Calculated properties

DFT (LDA) run on RP Sr4Ti3O10, (001) film clamped to the lattice of SrMoO3, space group Aea2, the ideal Ruddlesden-Popper cell's axes a ≤ b (remark: not checked against measurements) finished: average polar displacement of Ti along a = 0.066 angstrom, site-averaged Ti polar displacement δb = 0.066 angstrom, average Ti polar off-centering along c = 0.000 angstrom
r²SCAN+rVV10 run on PbTiO3 in its perovskite form, (001) film at +3% biaxial strain, space group Pmc21, pseudocubic axes a ≤ b (remark: not checked against measurements; functionals give different space groups) finished: average polar displacement of Ti along a = 0.242 angstrom, site-averaged Ti polar displacement δb = 0.242 angstrom, average Ti polar off-centering along c = 0.000 angstrom
DFT (LDA) run on perovskite-phase CaTiO3 with Hf occupying 6 of the Ti sites in 8 formula units, one SQS supercell relaxed to zero stress, P1 symmetry, pseudocubic a ≤ b ≤ c (remark: not checked against measurements; includes local shifts around the defects) finished: average polar displacement of Ti along a = 0.013 angstrom, site-averaged Ti polar displacement δb = 0.001 angstrom, average Ti polar off-centering along c = 0.118 angstrom
r²SCAN+rVV10 run on anatase-type TiO2 containing 1 oxygen vacancy and 1 Ti-site Sr for every 12 formula units, most stable configuration found, fully relaxed cell, P1 symmetry, ideal anatase axes with a ≤ b (remark: not checked against measurements; the anatase cell is partly reconstructed; includes local shifts around the defects) finished: average polar displacement of Ti along a = 0.047 angstrom, site-averaged Ti polar displacement δb = 0.004 angstrom, average Ti polar off-centering along c = 0.038 angstrom, ionic polarisation (point-charge model, formal valences) = 12.7 μC/cm²
DFT (PBEsol) run on SrTiO3 (perovskite, 4 f.u. cell, 1 La in place of Sr, 1 Al in place of Ti), lowest arrangement found, (111) film at 0% biaxial strain, space group P1, pseudocubic axes a ≤ b ≤ c (remark: not checked against measurements; functionals disagree on how polar it is; for one orientation of the dopants; omits the quantum motion that keeps real SrTiO3 non-polar; includes local shifts around the defects) finished: average polar displacement of Ti along a = 0.002 angstrom, site-averaged Ti polar displacement δb = 0.024 angstrom, average Ti polar off-centering along c = 0.005 angstrom
DFT (LDA) run on rutile TiO2 with 2 La for Ti and 1 O vacancy in 8 formula units, lowest arrangement found, (001) film at 0% biaxial strain, space group P1, the ideal rutile cell's axes a ≤ b (remark: not checked against measurements; the rutile cell is partly reconstructed; undoped rutile TiO2 comes out much too soft; includes local shifts around the defects) finished: average polar displacement of Ti along a = 0.033 angstrom, site-averaged Ti polar displacement δb = 0.023 angstrom, average Ti polar off-centering along c = 0.047 angstrom, ionic polarisation (point-charge model, formal valences) = 7.9 μC/cm²
DFT (PBEsol) run on TiO2 rutile with mixed substitutional and interstitial Be doping (1 Ti-site Be and 1 Be_i per 8 f.u.), lowest-energy arrangement identified, zero stress, space group P1, ideal rutile cell setting with a ≤ b (remark: not checked against measurements; the rutile cell is partly reconstructed; undoped rutile TiO2 comes out much too soft; includes local shifts around the defects) finished: average polar displacement of Ti along a = 0.019 angstrom, site-averaged Ti polar displacement δb = 0.015 angstrom, average Ti polar off-centering along c = 0.001 angstrom
DFT (PBEsol) run on (Sc, Ta) co-doped rutile TiO2 with 1 Sc and 1 Ta on Ti sites in 16 formula units, lowest arrangement found, stress-free, space group Fmm2, the ideal rutile cell's axes a ≤ b (remark: not checked against measurements; functionals disagree on how polar it is; undoped rutile TiO2 comes out much too soft; includes local shifts around the defects) finished: average polar displacement of Ti along a = 0.000 angstrom, site-averaged Ti polar displacement δb = 0.000 angstrom, average Ti polar off-centering along c = 0.056 angstrom
r²SCAN+rVV10 run on a (110) superlattice of rutile TiO2 and ZrO2, 1 and 1 cation planes in turn, stress-free, space group Pc, the ideal rutile cell's axes a ≤ b (remark: not checked against measurements; undoped rutile TiO2 comes out much too soft) finished: average polar displacement of Ti along a = 0.135 angstrom, site-averaged Ti polar displacement δb = 0.135 angstrom, average Ti polar off-centering along c = 0.067 angstrom
r²SCAN+rVV10 run on perovskite-phase SrTiO3 with 1 gallium and 1 niobium co-substituted for titanium in every 4 formula units, lowest-energy configuration found, zero stress, space group P4, pseudocubic axes with a ≤ b ≤ c (remark: not checked against measurements; functionals disagree on whether it's polar; omits the quantum motion that keeps real SrTiO3 non-polar; includes local shifts around the defects) finished: average polar displacement of Ti along a = 0.000 angstrom, site-averaged Ti polar displacement δb = 0.000 angstrom, average Ti polar off-centering along c = 0.051 angstrom
DFT (LDA) run on perovskite-phase BaTiO3 with Zr occupying 4 of the Ti sites in 8 formula units, single SQS, fully relaxed, space group Cc, pseudocubic a ≤ b ≤ c (remark: not checked against measurements; includes local shifts around the defects) finished: average polar displacement of Ti along a = 0.069 angstrom, site-averaged Ti polar displacement δb = 0.087 angstrom, average Ti polar off-centering along c = 0.087 angstrom
DFT (LDA) run on perovskite CaTiO3 with 1 Y for Ti and 1 Nb for Ti in 8 formula units, lowest arrangement found, stress-free, space group P1, pseudocubic axes a ≤ b ≤ c (remark: not checked against measurements; includes local shifts around the defects) finished: average polar displacement of Ti along a = 0.029 angstrom, site-averaged Ti polar displacement δb = 0.004 angstrom, average Ti polar off-centering along c = 0.010 angstrom
r²SCAN+rVV10 run on CaTiO3 in its perovskite form, (001) film at +2% biaxial strain, space group Pmn21, pseudocubic axes a ≤ b (remark: not checked against measurements) finished: average polar displacement of Ti along a = 0.094 angstrom, site-averaged Ti polar displacement δb = 0.094 angstrom, average Ti polar off-centering along c = 0.000 angstrom
DFT (LDA) run on Sc-substituted rutile TiO2 (8-f.u. supercell, 2 Sc_Ti, 1 oxygen vacancy), min-energy config. found, (001) film, -2% biaxial strain, SG Imm2, ideal rutile axes, a ≤ b (remark: not checked against measurements; undoped rutile TiO2 comes out much too soft; includes local shifts around the defects) finished: average polar displacement of Ti along a = 0.043 angstrom, site-averaged Ti polar displacement δb = 0.043 angstrom, average Ti polar off-centering along c = 0.000 angstrom, ionic polarisation (point-charge model, formal valences) = 6.1 μC/cm²
DFT (LDA) run on Al-substituted rutile TiO2 (16-f.u. supercell, 2 Al_Ti, 1 oxygen vacancy), lowest arrangement found, (001) film at 0% biaxial strain, space group Fmm2, the ideal rutile cell's axes a ≤ b (remark: not checked against measurements; functionals disagree on whether it's polar; undoped rutile TiO2 comes out much too soft; includes local shifts around the defects) finished: average polar displacement of Ti along a = 0.034 angstrom, site-averaged Ti polar displacement δb = 0.034 angstrom, average Ti polar off-centering along c = 0.000 angstrom
DFT (PBEsol) run on rutile-type TiO2 with 1 Si substituted for Ti per 16 formula units, stress-free, space group Fmm2, the ideal rutile cell's axes a ≤ b (remark: not checked against measurements; functionals disagree on whether it's polar; undoped rutile TiO2 comes out much too soft; includes local shifts around the defects) finished: average polar displacement of Ti along a = 0.000 angstrom, site-averaged Ti polar displacement δb = 0.000 angstrom, average Ti polar off-centering along c = 0.013 angstrom
DFT (LDA) run on perovskite SrTiO3 with 5 Ba for Sr in 8 formula units, one quasi-random cell, stress-free, space group Cm, pseudocubic axes a ≤ b ≤ c (remark: not checked against measurements; omits the quantum motion that keeps real SrTiO3 non-polar; includes local shifts around the defects) finished: average polar displacement of Ti along a = 0.051 angstrom, site-averaged Ti polar displacement δb = 0.059 angstrom, average Ti polar off-centering along c = 0.059 angstrom
r²SCAN+rVV10 run on rutile-type TiO2 with 1 Te substituted for Ti per 8 formula units, stress-free, space group Cm, the ideal rutile cell's axes a ≤ b (remark: not checked against measurements; functionals disagree on whether it's polar; undoped rutile TiO2 comes out much too soft; includes local shifts around the defects) finished: average polar displacement of Ti along a = 0.004 angstrom, site-averaged Ti polar displacement δb = 0.004 angstrom, average Ti polar off-centering along c = 0.008 angstrom
DFT (PBEsol) run on CaTiO3 (perovskite, 8 f.u. cell, 6 Y in place of Ca, 6 Al in place of Ti), single SQS, zero stress, space group Pm, pseudocubic axes a ≤ b ≤ c (remark: not checked against measurements; the perovskite cell's tilts and polarity may come from its cation order; includes local shifts around the defects) finished: average polar displacement of Ti along a = 0.000 angstrom, site-averaged Ti polar displacement δb = 0.045 angstrom, average Ti polar off-centering along c = 0.036 angstrom, ionic polarisation (point-charge model, formal valences) = 1.1 μC/cm²
DFT (PBEsol) run on anatase TiO2 with 4 Ce for Ti in 8 formula units, one quasi-random cell, stress-free, space group P21, the ideal anatase cell's axes a ≤ b (remark: not checked against measurements; the anatase cell is probably only metastable; the anatase cell is partly reconstructed; functionals disagree on how polar it is; includes local shifts around the defects) finished: average polar displacement of Ti along a = 0.109 angstrom, site-averaged Ti polar displacement δb = 0.109 angstrom, average Ti polar off-centering along c = 0.000 angstrom, ionic polarisation (point-charge model, formal valences) = 8.3 μC/cm²
r²SCAN+rVV10 run on rutile cell of 8 TiO2 formula units with 1 Ti replaced with Dy and 1 H inserted interstitially, lowest-energy arrangement identified, zero stress, space group P1, ideal rutile cell setting with a ≤ b (remark: not checked against measurements; undoped rutile TiO2 comes out much too soft; includes local shifts around the defects) finished: average polar displacement of Ti along a = 0.078 angstrom, site-averaged Ti polar displacement δb = 0.050 angstrom, average Ti polar off-centering along c = 0.012 angstrom
DFT (PBEsol) run on TiO2 in its rutile form, fully strained epitaxial (100) film on WO2, C2 phase, ideal rutile axes (remark: not checked against measurements; undoped rutile TiO2 comes out much too soft) finished: average polar displacement of Ti along a = 0.000 angstrom, site-averaged Ti polar displacement δb = 0.000 angstrom, average Ti polar off-centering along c = 0.002 angstrom, ionic polarisation (point-charge model, formal valences) = 0.4 μC/cm²
DFT (LDA) run on TiO2 in its rutile form, (101) film clamped to the lattice of SnO2, space group Pc, the ideal rutile cell's axes (remark: not checked against measurements; undoped rutile TiO2 comes out much too soft) finished: average polar displacement of Ti along a = 0.123 angstrom, site-averaged Ti polar displacement δb = 0.000 angstrom, average Ti polar off-centering along c = 0.101 angstrom
DFT (LDA) run on perovskite-phase BaTiO3 with Zr occupying 6 of the Ti sites in 8 formula units, one quasi-random cell, stress-free, space group Cmc21, pseudocubic axes a ≤ b ≤ c (remark: not checked against measurements; includes local shifts around the defects) finished: average polar displacement of Ti along a = 0.000 angstrom, site-averaged Ti polar displacement δb = 0.000 angstrom, average Ti polar off-centering along c = 0.159 angstrom
DFT (PBEsol) run on anatase TiO2 with 1 Ga for Ti and 1 interstitial Li in 16 formula units, lowest arrangement found, stress-free, space group C2, the ideal anatase cell's axes a ≤ b (remark: not checked against measurements; includes local shifts around the defects) finished: average polar displacement of Ti along a = 0.003 angstrom, site-averaged Ti polar displacement δb = 0.003 angstrom, average Ti polar off-centering along c = 0.000 angstrom, ionic polarisation (point-charge model, formal valences) = 0.3 μC/cm²
DFT (LDA) run on rutile-type TiO2 with 6 Zr substituted for Ti per 8 formula units, single stress-free SQS cell, Cm, axes as in undistorted rutile, a ≤ b (remark: not checked against measurements; undoped rutile TiO2 comes out much too soft; includes local shifts around the defects) finished: average polar displacement of Ti along a = 0.089 angstrom, site-averaged Ti polar displacement δb = 0.089 angstrom, average Ti polar off-centering along c = 0.006 angstrom
DFT (PBEsol) run on perovskite-phase SrTiO3 with Ba occupying 3 of the Sr sites in 4 formula units, lowest arrangement found, (001) film at -1% biaxial strain, space group Pm, pseudocubic axes a ≤ b (remark: not checked against measurements; functionals give different space groups; for one orientation of the dopants; omits the quantum motion that keeps real SrTiO3 non-polar; includes local shifts around the defects) finished: average polar displacement of Ti along a = 0.032 angstrom, site-averaged Ti polar displacement δb = 0.032 angstrom, average Ti polar off-centering along c = 0.145 angstrom
DFT (PBEsol) run on perovskite-phase SrTiO3 with 1 magnesium and 2 tantalum co-substituted for titanium in every 4 formula units, lowest-energy configuration found, zero stress, space group P1, pseudocubic axes with a ≤ b ≤ c (remark: not checked against measurements; omits the quantum motion that keeps real SrTiO3 non-polar; includes local shifts around the defects) finished: average polar displacement of Ti along a = 0.000 angstrom, site-averaged Ti polar displacement δb = 0.008 angstrom, average Ti polar off-centering along c = 0.003 angstrom, ionic polarisation (point-charge model, formal valences) = 0.7 μC/cm²
DFT (LDA) run on anatase-phase TiO2 with 1 Ti replaced by In and 1 O replaced by F in a cell of 8 formula units, lowest arrangement found, stress-free, space group Cmm2, the ideal anatase cell's axes a ≤ b (remark: not checked against measurements; includes local shifts around the defects) finished: average polar displacement of Ti along a = 0.000 angstrom, site-averaged Ti polar displacement δb = 0.000 angstrom, average Ti polar off-centering along c = 0.046 angstrom, ionic polarisation (point-charge model, formal valences) = 4.8 μC/cm²
r²SCAN+rVV10 run on anatase-type TiO2 containing 1 oxygen vacancy and 2 Ti-site Sc for every 24 formula units, lowest-energy ordering found, stress-free Pmm2 structure, ideal anatase setting with a ≤ b (remark: not checked against measurements; includes local shifts around the defects) finished: average polar displacement of Ti along a = 0.000 angstrom, site-averaged Ti polar displacement δb = 0.000 angstrom, average Ti polar off-centering along c = 0.007 angstrom, ionic polarisation (point-charge model, formal valences) = 1.0 μC/cm²
DFT (PBEsol) run on perovskite SrTiO3 with 1 Bi for Sr and 1 Li for Sr in 8 formula units, lowest arrangement found, stress-free, space group P4mm, pseudocubic axes a ≤ b ≤ c (remark: not checked against measurements; omits the quantum motion that keeps real SrTiO3 non-polar; includes local shifts around the defects) finished: average polar displacement of Ti along a = 0.000 angstrom, site-averaged Ti polar displacement δb = 0.000 angstrom, average Ti polar off-centering along c = 0.200 angstrom
DFT (LDA) run on rutile TiO2 with 4 Ti replaced by La and 2 oxygen vacancies in a supercell of 8 formula units, lowest arrangement found, stress-free, space group Cc, the ideal rutile cell's axes a ≤ b (remark: not checked against measurements; the rutile cell is probably only metastable; the rutile cell is partly reconstructed; undoped rutile TiO2 comes out much too soft; includes local shifts around the defects) finished: average polar displacement of Ti along a = 0.013 angstrom, site-averaged Ti polar displacement δb = 0.013 angstrom, average Ti polar off-centering along c = 0.160 angstrom, ionic polarisation (point-charge model, formal valences) = 30.1 μC/cm²